Computed values

Crystal & Symmetry & Functional & Result \\
\hline
Mn$_{6}$CrP$_{4}$ & P$\bar{6}$m2, No. 187 & r2SCAN & interband ε2 (0.5 eV) 40; interband ε2 (0.75 eV) 36; interband ε2 (1 eV) 33; interband ε2 (1.25 eV) 31; interband ε2 (1.5 eV) 23; interband ε2 (2 eV) 20 \\
TlMnF$_{4}$·H$_{2}$O & C2/c, No. 15 & r2SCAN+U & magnetic moment 0.00 μB per atom \\
ZnBaOTe & P6$_{3}$mc, No. 186 & r2SCAN+rVV10 & shear modulus 20.8 GPa; Young's modulus 54.8 GPa; Poisson ratio 0.32; density 5.67 g/cm³; hydrostatic bulk modulus 49.4 GPa; universal anisotropy index 0.16 \\
TeO2F2 & P4/mmm & r2SCAN+rVV10 & energy above hull 133 meV/atom; cohesive energy 3.44 eV/atom; density 3.66 g/cm³; formation energy with spin-orbit coupling -1.431 eV/atom \\